[r²SCAN] Hf4Ni3Au (space group Pm): average of the 9 shortest interatomic distances from the Ni site = 2.707 Å